Computed values

- Ba7Mo4O19 (space group C2/m): r²SCANh heat of formation -2.8 eV atom⁻¹
- NdSiBO5 (space group P31), (10-10) surface: r2SCAN surface formation energy 1.2 J/m2
- MgSnAs2 (space group P-4m2): HSE06 calculated energy band gap 0.7 eV
- pyrophanite (MnTiO3) (space group R-3), temperature: 300, mass of: Mn, mass: 35.0: Boltzmann equation in r²SCAN+U, with Mn's mass set to 35 average frequency-normalised phonon broadening at room temperature from Boltzmann transport in r2SCAN+U with a modified mass for one element 2.27 %, interband tunnelling share of the lattice thermal conductivity at room temperature (Boltzmann equation, r²SCAN+U, modified mass for one element) 5.85 %, relative contribution of four-phonon processes to the scattering of heat-carrying modes at room temperature, from the r²SCAN+U Boltzmann transport equation with the atomic mass of one element modified 6.4 %, phonon mean free path at 50% cumulative lattice thermal conductivity at room temperature (BTE, r2SCAN+U, one element's mass changed) 40.1 nm
- Cu2ZnSiTe3S (space group Cm), (001)-oriented surface: r2SCAN surface formation energy 0.4 J/m2
- Y2FeGaO6 (space group P21/c): r²SCAN+U calculated E_g (direct) 2.53 eV
- NbI3Cl (space group C2/m), (10-1)-oriented surface: r²SCAN+rVV10 surface formation energy 0.2 J/m2
- BaZnO2 (space group P3_121): PBE0 calculated energy band gap 4.7 eV
- CaCu3Zn2 (space group P6/mmm): r2SCAN maximum phonon frequency ω_max at the Gamma point (no NAC) 246 1/cm, lowest optic-mode frequency ω_opt,min 67 1/cm, frequency of Ca vibrating in phase with its periodic images 168 1/cm
- Li2MgCdP2 (space group I-42d): r²SCAN, from the elastic constants v_L (polycrystal) 6.01 km s⁻¹, S-wave velocity V_S of the polycrystalline aggregate 3.67 km s⁻¹, θ_D from the elastic constants C_ij 458 K
- AlB2-type YB2: phonons alone in r²SCAN, at 300 K electron mean free path λ at room temperature (r2SCAN, with any SOC correction) 9.7 nm, intrinsic (phonon-limited) resistivity ρ_e-ph at room temperature (r²SCAN plus SOC correction, if any) 14.57 μΩ cm
- K4ReO5 (space group I4): r2SCAN density ρ 3.98 g/cm^3, signed distance to the hull of all other phases (positive above) 50 meV per atom, cohesive energy (E_coh) 4.31 eV atom⁻¹
- TaNiOs (space group P21/m): r2SCAN compression modulus 261 GPa
- KCaBO3 (space group C2/c): r²SCAN0 calculated E_g (direct) 6.31 eV, density ρ 2.88 g/cm^3, signed distance to the hull of all other phases (positive above) -13 meV per atom
- Zn2SnO4 (space group P4122), temperature: 600, carriers: holes, doping: 19: AMSET, without screening, in r²SCAN with spin-orbit coupling hole mobility at 600 K (AMSET) 1 cm² V⁻¹ s⁻¹, AMSET-predicted Seebeck coefficient α at n_h = 10¹⁹ cm⁻³ and T = 600 K 621 μV/K, AMSET power factor S²σ at optimal hole doping at 600 K 5.4 μW/(cm K²)
- ScZrN2 (space group P4/mmm): r²SCAN, with independent particles film k at 248 nm 1.15, optical constant n of the film at a wavelength of 248 nm 2.66